Computed values

| formula | functional | remark | reaction energy (each species adsorbed separately) [eV] |
|---|---|---|---|
| the reaction Ti(NH3)Cl4* → Ti(NH2)Cl4* + H* on N/Ti-terminated TiN(100) | r2SCAN+rVV10//rev-vdW-DF2 | this method puts whole depositions too far uphill | 0.73 |
| reaction cyclo[CH2CH2CH2CH2CH2CH]* → cyclo[CH2CH2CH2CH2CHCH]* + H* on Si-terminated TiSi(210) (axes b < c < a) | optB88-vdW//rev-vdW-DF2 | not checked against measurements | 0.26 |